Ca2IrB in R3m by r2SCAN+rVV10 => volume 22.3 Å³ per atom
CdTmCsSe₃ in No. 63 by r2SCAN+rVV10 => volume 30.4 Å³ per atom
Ga₂InN₃ in No. 36 by DFT-r2SCAN => binding energy of a hydrogen-like donor 16.2 meV, orbital radius of a hydrogen-like donor 40.2 Å, static permittivity that screens a point charge 11.1
Ga₄FeTc₃ in No. 123 by DFT-r2SCAN => volume 13.9 Å³ per atom
MnHg₄Te₄Se in No. 82 by r2SCAN+rVV10 => bulk modulus 44 GPa
Pt₆PdSb in No. 225 by DFT-r2SCAN => shear modulus 44 GPa, Young's modulus 124 GPa
Cu2CdSiTe2S2 in C2, (100) surface by DFT-r2SCAN => ionization potential 4.89 eV
anti-CdI2-type Ta₂C by DFT-r2SCAN => density 15.01 g/cm³, cohesive energy 8.49 eV/atom, states at Fermi level 0.21 per eV per atom [experimental value: density 15 g/cm³; Ta2C (hexagonal): cohesive energy 8.58 eV per atom (atomization energy from thermochemical data at 298 K)]
LaSeS in No. 14 by r2SCAN+rVV10 => elongation of the equilibrium shape 1.04, flatness of the equilibrium shape 1.14, share of the equilibrium shape on its main form of face 32 %, mean surface energy of the equilibrium shape 0.75 J/m², formation energy of a 5 nm particle -1.983 eV per atom, sphericity of the equilibrium shape 0.93
Th2NiRu in Fm-3m by DFT-r2SCAN => formation energy -0.27 eV per atom
Mg₆YCa in No. 123 by DFT-r2SCAN => mean energy of a set of vacancies 0.78 eV
CdPbSrO₄ in No. 10 by DFT-HSE06 => net magnetic moment 0.00 μB per atom
Mo₂Ta₂C₃ in No. 166, face: (0 0 1), rich: C by DFT-r2SCAN => surface energy of the lowest termination of (001) at the C-rich limit 2.47 J/m², work function of the lowest termination of (001) at the C-rich limit 4.58 eV
Ti₂Sr₅N₆ in No. 2 by DFT-r2SCAN => density 4.50 g/cm³, energy above competing phases -15 meV/atom, cohesive energy 4.92 eV/atom
InLa₃O₆ in No. 36 by DFT-r2SCAN => formation energy -3.22 eV per atom
Ni₅P₄O₁₆(100) slab in No. 2 by DFT-r2SCAN => work function 8.64 eV
Rh₃Ca₂Si(20-25) slab in No. 166 by DFT-r2SCAN => surface energy 1.35 J/m²
HfMgBr₆ in No. 163 by r2SCAN+rVV10 => density 4.78 g/cm³, energy above competing phases -13 meV/atom, cohesive energy 3.81 eV/atom
SrMg8Cd15S24 in P1 by r2SCANh => calculated band gap with spin-orbit coupling 3.04 eV, density 3.83 g/cm³, energy above competing phases 26 meV/atom
SrN₆ in No. 70 by r2SCAN+rVV10 => density 2.80 g/cm³, energy above competing phases 52 meV/atom, cohesive energy 4.68 eV/atom [experimental value: density 2.73 g/cm³]
Ca2ZrO4 in Pbam, (111) surface by DFT-r2SCAN => semilocal electron affinity 0.93 eV, semilocal ionisation energy 5.31 eV
Ti₂Ba₅N₆ in No. 2 by DFT-r2SCAN => density 5.51 g/cm³, energy above competing phases -51 meV/atom, cohesive energy 4.95 eV/atom
SrCu2GeS4 in I-42m by QSGW with the vertex => least direct gap by QSGW with the vertex 2.20 eV
ZnLi₂GeO₄ in No. 7 by DFT-HSE06 => calculated band gap 5.12 eV